First-principles data

According to RPBE, V migration by the vacancy mechanism in Ta (Im-3m) (path: the lowest for long-range travel, on Ta's site, paired with a vacancy of Ta) (remark: a rival form or path lies close; the same calculation in PBEsol missed its lab check) has a lowest eigenvalue of the saddle-point elastic dipole tensor relative to the orientation-averaged ground state (positive for lattice expansion) of 1.6 eV, a ΔP2 (ΔP1 ≤ ΔP2 ≤ ΔP3), principal values of the saddle-point elastic dipole minus the orientation-averaged ground-state dipole, positive = expansive of 2.5 eV and a largest eigenvalue of ΔPij = Pij(saddle) − ⟨Pij(ground state)⟩ averaged over orientations (positive for lattice expansion) of 2.5 eV. According to r²SCAN, interstitial Br (Br_i) diffusion in zincite (zinc oxide) (path: the lowest for long-range travel, charge -1) (remark: a rival form or path lies close; not checked against measurements) has a lowest eigenvalue of the saddle-point elastic dipole tensor relative to the orientation-averaged ground state (positive for lattice expansion) of -9.1 eV, a ΔP2 (ΔP1 ≤ ΔP2 ≤ ΔP3), principal values of the saddle-point elastic dipole minus the orientation-averaged ground-state dipole, positive = expansive of -5.3 eV and a largest eigenvalue of ΔPij = Pij(saddle) − ⟨Pij(ground state)⟩ averaged over orientations (positive for lattice expansion) of -0.9 eV. According to PBEsol, interstitial He (He_i) diffusion in zircon-type ZrSiO4 (path: the lowest for long-range travel along one line, charge 0) (remark: not checked against measurements) has a lowest eigenvalue of the saddle-point elastic dipole tensor relative to the orientation-averaged ground state (positive for lattice expansion) of -0.9 eV, a ΔP2 (ΔP1 ≤ ΔP2 ≤ ΔP3), principal values of the saddle-point elastic dipole minus the orientation-averaged ground-state dipole, positive = expansive of -0.2 eV and a largest eigenvalue of ΔPij = Pij(saddle) − ⟨Pij(ground state)⟩ averaged over orientations (positive for lattice expansion) of 2.0 eV. According to r²SCAN, interstitial B (B_i) diffusion in zinc blende aluminum arsenide (path: the lowest for long-range travel, charge -1) (remark: a rival form or path lies close; not checked against measurements) has a lowest eigenvalue of the saddle-point elastic dipole tensor relative to the orientation-averaged ground state (positive for lattice expansion) of -15.1 eV, a ΔP2 (ΔP1 ≤ ΔP2 ≤ ΔP3), principal values of the saddle-point elastic dipole minus the orientation-averaged ground-state dipole, positive = expansive of -4.5 eV and a largest eigenvalue of ΔPij = Pij(saddle) − ⟨Pij(ground state)⟩ averaged over orientations (positive for lattice expansion) of 10.4 eV. According to HSE06, interstitial Br (Br_i) diffusion in cubic gallium arsenide (path: the lowest for long-range travel, charge +1) (remark: the same calculation in r2SCAN missed its lab check) has a lowest eigenvalue of the saddle-point elastic dipole tensor relative to the orientation-averaged ground state (positive for lattice expansion) of -0.4 eV, a ΔP2 (ΔP1 ≤ ΔP2 ≤ ΔP3), principal values of the saddle-point elastic dipole minus the orientation-averaged ground-state dipole, positive = expansive of 0.0 eV and a largest eigenvalue of ΔPij = Pij(saddle) − ⟨Pij(ground state)⟩ averaged over orientations (positive for lattice expansion) of 7.1 eV. According to PBEsol, Ru migration by the interstitial mechanism in wurtzite BeO (P63mc) (path: the lowest for long-range travel within one plane, charge +1) (remark: a rival form or path lies close; the supercell may bias an open shell's anisotropy; not checked against measurements) has a lowest eigenvalue of the saddle-point elastic dipole tensor relative to the orientation-averaged ground state (positive for lattice expansion) of -12.5 eV, a ΔP2 (ΔP1 ≤ ΔP2 ≤ ΔP3), principal values of the saddle-point elastic dipole minus the orientation-averaged ground-state dipole, positive = expansive of 0.1 eV and a largest eigenvalue of ΔPij = Pij(saddle) − ⟨Pij(ground state)⟩ averaged over orientations (positive for lattice expansion) of 8.4 eV. According to HSE06, Ag migration by the interstitial mechanism in cubic Y2O3 (Ia-3) (path: the lowest for long-range travel, charge +1) (remark: a rival form or path lies close; not checked against measurements) has a lowest eigenvalue of the saddle-point elastic dipole tensor relative to the orientation-averaged ground state (positive for lattice expansion) of -6.8 eV, a ΔP2 (ΔP1 ≤ ΔP2 ≤ ΔP3), principal values of the saddle-point elastic dipole minus the orientation-averaged ground-state dipole, positive = expansive of 4.7 eV and a largest eigenvalue of ΔPij = Pij(saddle) − ⟨Pij(ground state)⟩ averaged over orientations (positive for lattice expansion) of 7.3 eV. According to HSE06, Zr migration by the vacancy mechanism in rutile GeO2 (P42/mnm) (path: the lowest for long-range travel along one line, on Ge's site, paired with a vacancy of Ge, charge -4) (remark: a rival form or path lies close; not checked against measurements) has a lowest eigenvalue of the saddle-point elastic dipole tensor relative to the orientation-averaged ground state (positive for lattice expansion) of -9.8 eV, a ΔP2 (ΔP1 ≤ ΔP2 ≤ ΔP3), principal values of the saddle-point elastic dipole minus the orientation-averaged ground-state dipole, positive = expansive of -1.3 eV and a largest eigenvalue of ΔPij = Pij(saddle) − ⟨Pij(ground state)⟩ averaged over orientations (positive for lattice expansion) of 25.8 eV. At the HSE06 level, interstitial B (B_i) diffusion in disilicon dinitride oxide (Cmc2_1, no. 36) (path: the lowest for long-range travel along one line, charge +3) (remark: a rival form or path lies close; not checked against measurements) shows a lowest eigenvalue of the saddle-point elastic dipole tensor relative to the orientation-averaged ground state (positive for lattice expansion) of -12.2 eV, a ΔP2 (ΔP1 ≤ ΔP2 ≤ ΔP3), principal values of the saddle-point elastic dipole minus the orientation-averaged ground-state dipole, positive = expansive of -5.5 eV and a largest eigenvalue of ΔPij = Pij(saddle) − ⟨Pij(ground state)⟩ averaged over orientations (positive for lattice expansion) of 15.7 eV. According to DD-r²SCAN, diffusion of O-site S via O vacancies in zircon-type hafnium silicate (path: the lowest for long-range travel, charge 0) (remark: not checked against measurements) has a lowest eigenvalue of the saddle-point elastic dipole tensor relative to the orientation-averaged ground state (positive for lattice expansion) of -11.3 eV, a ΔP2 (ΔP1 ≤ ΔP2 ≤ ΔP3), principal values of the saddle-point elastic dipole minus the orientation-averaged ground-state dipole, positive = expansive of -1.2 eV and a largest eigenvalue of ΔPij = Pij(saddle) − ⟨Pij(ground state)⟩ averaged over orientations (positive for lattice expansion) of 25.8 eV. According to PBEsol, interstitial Mn (Mn_i) diffusion in alpha-alumina (path: the lowest for long-range travel within one plane, charge +1) (remark: a change of spin could lower the barrier; a rival form or path lies close; the supercell may bias an open shell's anisotropy; not checked against measurements) has a lowest eigenvalue of the saddle-point elastic dipole tensor relative to the orientation-averaged ground state (positive for lattice expansion) of 6.3 eV, a ΔP2 (ΔP1 ≤ ΔP2 ≤ ΔP3), principal values of the saddle-point elastic dipole minus the orientation-averaged ground-state dipole, positive = expansive of 14.8 eV and a largest eigenvalue of ΔPij = Pij(saddle) − ⟨Pij(ground state)⟩ averaged over orientations (positive for lattice expansion) of 19.4 eV. At the PBEsol level, diffusion of Zr-site Pd via Zr vacancies in rock salt zirconium nitride (path: the lowest for long-range travel) (remark: a rival form or path lies close; not checked against measurements) shows a lowest eigenvalue of the saddle-point elastic dipole tensor relative to the orientation-averaged ground state (positive for lattice expansion) of -3.3 eV, a ΔP2 (ΔP1 ≤ ΔP2 ≤ ΔP3), principal values of the saddle-point elastic dipole minus the orientation-averaged ground-state dipole, positive = expansive of 6.3 eV and a largest eigenvalue of ΔPij = Pij(saddle) − ⟨Pij(ground state)⟩ averaged over orientations (positive for lattice expansion) of 17.4 eV. At the DD-r²SCAN level, interstitial Co (Co_i) diffusion in cubic boron arsenide (F-43m, no. 216) (path: the lowest for long-range travel, charge 0) (remark: not checked against measurements) shows a lowest eigenvalue of the saddle-point elastic dipole tensor relative to the orientation-averaged ground state (positive for lattice expansion) of -1.7 eV, a ΔP2 (ΔP1 ≤ ΔP2 ≤ ΔP3), principal values of the saddle-point elastic dipole minus the orientation-averaged ground-state dipole, positive = expansive of 4.8 eV and a largest eigenvalue of ΔPij = Pij(saddle) − ⟨Pij(ground state)⟩ averaged over orientations (positive for lattice expansion) of 7.7 eV. At the r²SCAN level, diffusion of Ta-site Au via Ta vacancies in rock salt tantalum carbide (Fm-3m, no. 225) (path: the lowest for long-range travel) (remark: a rival form or path lies close; not checked against measurements) shows a lowest eigenvalue of the saddle-point elastic dipole tensor relative to the orientation-averaged ground state (positive for lattice expansion) of 2.3 eV, a ΔP2 (ΔP1 ≤ ΔP2 ≤ ΔP3), principal values of the saddle-point elastic dipole minus the orientation-averaged ground-state dipole, positive = expansive of 5.3 eV and a largest eigenvalue of ΔPij = Pij(saddle) − ⟨Pij(ground state)⟩ averaged over orientations (positive for lattice expansion) of 12.2 eV. According to HSE06, diffusion of Ca-site Sn via Ca vacancies in cubic calcium fluoride (path: the lowest for long-range travel, charge 0) (remark: a rival form or path lies close; not checked against measurements) has a lowest eigenvalue of the saddle-point elastic dipole tensor relative to the orientation-averaged ground state (positive for lattice expansion) of 1.7 eV, a ΔP2 (ΔP1 ≤ ΔP2 ≤ ΔP3), principal values of the saddle-point elastic dipole minus the orientation-averaged ground-state dipole, positive = expansive of 10.5 eV and a largest eigenvalue of ΔPij = Pij(saddle) − ⟨Pij(ground state)⟩ averaged over orientations (positive for lattice expansion) of 17.0 eV. According to r²SCAN, Ga migration by the vacancy mechanism in Ag (Fm-3m) (path: the lowest for long-range travel, on Ag's site, paired with a vacancy of Ag) (remark: the same calculation in PBEsol missed its lab check) has a lowest eigenvalue of the saddle-point elastic dipole tensor relative to the orientation-averaged ground state (positive for lattice expansion) of -0.1 eV, a ΔP2 (ΔP1 ≤ ΔP2 ≤ ΔP3), principal values of the saddle-point elastic dipole minus the orientation-averaged ground-state dipole, positive = expansive of 0.4 eV and a largest eigenvalue of ΔPij = Pij(saddle) − ⟨Pij(ground state)⟩ averaged over orientations (positive for lattice expansion) of 4.6 eV. According to PBEsol, interstitial As (As_i) diffusion in rhombohedral lanthanum aluminate (R-3c, no. 167) (path: the lowest for long-range travel, charge +3) (remark: rough, as the host's stress is far from linear; an unconfirmed saddle; not checked against measurements) has a lowest eigenvalue of the saddle-point elastic dipole tensor relative to the orientation-averaged ground state (positive for lattice expansion) of -8.3 eV, a ΔP2 (ΔP1 ≤ ΔP2 ≤ ΔP3), principal values of the saddle-point elastic dipole minus the orientation-averaged ground-state dipole, positive = expansive of -2.0 eV and a largest eigenvalue of ΔPij = Pij(saddle) − ⟨Pij(ground state)⟩ averaged over orientations (positive for lattice expansion) of 9.0 eV. At the PBEsol level, B migration by the vacancy mechanism in zinc-blende GaSb (F-43m) (path: the lowest for long-range travel, on Ga's site, paired with a vacancy of Ga, charge -3) (remark: not checked against measurements) shows a lowest eigenvalue of the saddle-point elastic dipole tensor relative to the orientation-averaged ground state (positive for lattice expansion) of -5.9 eV, a ΔP2 (ΔP1 ≤ ΔP2 ≤ ΔP3), principal values of the saddle-point elastic dipole minus the orientation-averaged ground-state dipole, positive = expansive of 1.7 eV and a largest eigenvalue of ΔPij = Pij(saddle) − ⟨Pij(ground state)⟩ averaged over orientations (positive for lattice expansion) of 3.2 eV. According to r²SCAN, Sb migration by the interstitial mechanism in BN (F-43m) (path: the lowest for long-range travel, charge +3) (remark: depends on the cell's size; a rival form or path lies close; not checked against measurements) has a lowest eigenvalue of the saddle-point elastic dipole tensor relative to the orientation-averaged ground state (positive for lattice expansion) of -10.8 eV, a ΔP2 (ΔP1 ≤ ΔP2 ≤ ΔP3), principal values of the saddle-point elastic dipole minus the orientation-averaged ground-state dipole, positive = expansive of 9.4 eV and a largest eigenvalue of ΔPij = Pij(saddle) − ⟨Pij(ground state)⟩ averaged over orientations (positive for lattice expansion) of 49.0 eV. At the PBEsol level, Ni migration by the interstitial mechanism in bixbyite In2O3 (Ia-3) (path: the lowest for long-range travel, charge +2) (remark: the supercell may bias an open shell's anisotropy; not checked against measurements) shows a lowest eigenvalue of the saddle-point elastic dipole tensor relative to the orientation-averaged ground state (positive for lattice expansion) of 1.8 eV, a ΔP2 (ΔP1 ≤ ΔP2 ≤ ΔP3), principal values of the saddle-point elastic dipole minus the orientation-averaged ground-state dipole, positive = expansive of 8.5 eV and a largest eigenvalue of ΔPij = Pij(saddle) − ⟨Pij(ground state)⟩ averaged over orientations (positive for lattice expansion) of 9.8 eV.